Simulation summary

We ran HSE06 hybrid DFT on PS$_{4}$Yb (space group I4$_{1}$/acd) and found that its theoretical band gap is 1.39 eV.

When GeMg$_{2}$SiSr (space group I4mm) is calculated with r2SCAN meta-GGA, the resistivity times mean free path along worst axis is 43.4 ×10⁻¹⁶ Ω m².